low-density amorphous InGaZnO4 (5.24 g/cm³), O atom (neighbours Ga at 1.83 Å (which has 4 O), Ga at 1.83 Å (4 O), In at 2.28 Å (6 O)), defect-free, quenched sample 7
functional: r²SCAN ΔSCF
remark: not checked against measurements; a learned potential made the glass
XPS chemical shift ΔE_b of the O 1s level relative to its mean in the defect-free film: 0.10 eV

α-quartz silicon dioxide, interstitial hydrogen complexed with a zirconium-for-silicon substitution (H_{i}–Zr_{Si}), charge -1
functional: r²SCAN
net Bader charge of one oxygen atom located 3.7 Å from the centre of the defect: -1.62 e
net Bader charge of one silicon atom located 3.9 Å from the centre of the defect: 3.22 e
net Bader charge of one silicon atom located 4.2 Å from the centre of the defect: 3.22 e